crystal, symmetry, system, functional, work function [eV]
Ni4Pd4Rh, -, "(100) surface slab, ~8 Å thick, indexed on the ordered crystal's axes, outermost Ni replaced by Co", BEEF-vdW, 4.71
orthorhombic Al5AuPtLa(010) surface, Imm2, 10.9 Å thick, TM, 4.05
PtTi2, -, "(100) surface slab, about 8 Å thick, with copper in place of the outermost platinum", r²SCAN, 3.42
GaInPd2Ca, -, "(100) surface slab, ~9 Å thick, indexed on the ordered crystal's axes, outermost Ga replaced by Al", HSE12, 3.81
trigonal Al2La3Mg(10-10) surface, P-3m1, 9.3 Å thick, SOGGA, 3.18
tetragonal Al3Rh2Ti(110) surface, P4/mmm, 6.2 Å thick, r²SCAN, 4.50
tetragonal PdHf4(110) surface, I4/mmm, 9.0 Å thick, r²SCAN, 3.87
delta-Al3Pd2(11-20) surface, -, 8.4 Å thick, optPBE-vdW, 4.80